{"compound": "(0001)-oriented α-quartz (SiO₂) with 9.7 × 10¹⁴ geminal surface hydroxyls per cm²", "system": "etch step (*O)2SiF2 + CHF3(g) → (*O)SiF3 + *OCHF2 (CHF3 breaking the Si-O back bond), simulation cell of 1.44 nm²", "method": "transition-state theory on r2SCAN+rVV10", "remark": "this method missed its lab check on barriers", "log10 of the reaction rate per free site in s⁻¹ from the gas phase at 1 Torr and 25 °C": -41.4, "log10 of the reaction rate per free site in s⁻¹ from the gas phase at 1 Torr and 250 °C": -23.6, "log10 of the reaction rate per free site in s⁻¹ from the gas phase at 1 Torr and 600 °C": -13.8, "log10 k (k in s⁻¹, reaction from the adsorbed state, 25 °C)": -36.5, "log10 k (k in s⁻¹, reaction from the adsorbed state, 250 °C)": -16.5, "log10 k (k in s⁻¹, reaction from the adsorbed state, 600 °C)": -5.8}